Crystal & Case & Theory & Remark & Result \\
\hline
low-density a-InGaZnO4 model with ρ = 5.24 g·cm⁻³ & O atom (bonded to 1 In and 2 Ga; 2.90 Å from the defect) at interstitial H (charge +1; as a hydroxyl; nearest metals Ga at 2.4 Å, Ga at 2.5 Å, Ga at 2.5 Å, Ga at 2.6 Å and Zn at 2.8 Å) & LAK on r2SCAN geometries & such values missed their lab check; a learned potential made the glass & C_Q (e²qQ/h) of ¹⁷O 4.39 MHz \\
amorphous 1:3:2 indium-gallium-zinc oxide & O atom (bonded to 3 Ga; 2.71 Å from the defect) at an O vacancy holding two H (charge +2; as one H on metal and a hydroxyl; the missing O was bonded to 2 Ga and 1 Zn; nearest metals Ga at 1.9 Å, Ga at 2.0 Å, Zn at 2.9 Å, Ga at 3.3 Å and Ga at 3.3 Å) & r²SCAN & such values missed their lab check; a learned potential made the glass & C_Q (e²qQ/h) of ¹⁷O 6.18 MHz; quadrupole asymmetry parameter η 0.21 \\
amorphous 4:2:3 indium-gallium-zinc oxide & O atom (bonded to 2 In and 1 Zn; 3.72 Å from the defect) at an O vacancy holding two H (charge 0; as two H on metals; the missing O was bonded to 3 In; nearest metals In at 1.9 Å, In at 2.2 Å, In at 2.3 Å, Zn at 2.9 Å and Zn at 3.2 Å) & HSE06 on r2SCAN geometries & such values missed their lab check; a learned potential made the glass & C_Q (e²qQ/h) of ¹⁷O 5.05 MHz \\
amorphous 2:2:1 indium-gallium-zinc oxide & O atom (bonded to 2 In and 2 Zn; 2.77 Å from the defect) at interstitial H (charge +1; as a hydroxyl; nearest metals Zn at 2.5 Å, Zn at 2.7 Å, Ga at 2.8 Å, In at 2.8 Å and In at 2.9 Å) & LAK on r2SCAN geometries & such values missed their lab check; a learned potential made the glass & C_Q (e²qQ/h) of ¹⁷O 1.99 MHz \\
amorphous 5:1:6 indium-gallium-zinc oxide & O atom (neighbours Ga at 1.85 Å (which has 4 O), Zn at 2.03 Å (4 O), In at 2.13 Å (5 O); 3.26 Å from the defect) at an O vacancy (charge +2; the missing O was bonded to 3 In; nearest metals In at 2.3 Å, In at 2.5 Å, In at 3.0 Å, In at 3.2 Å and In at 3.3 Å) & LAK on r2SCAN geometries & such values missed their lab check; a learned potential made the glass; includes a lasting rearrangement of the glass & C_Q (e²qQ/h) of ¹⁷O 5.00 MHz; quadrupole asymmetry parameter η 0.17 \\
amorphous In-Ga-Zn oxide (In:Ga:Zn = 2:1:1) & O atom (bonded to 3 In; 3.28 Å from the defect) at an O vacancy (charge 0; the missing O was bonded to 3 In; nearest metals In at 1.7 Å, In at 1.9 Å, In at 2.3 Å, In at 3.1 Å and Ga at 3.3 Å) & HSE06 on r2SCAN geometries & such values missed their lab check; a learned potential made the glass & C_Q (e²qQ/h) of ¹⁷O 3.87 MHz \\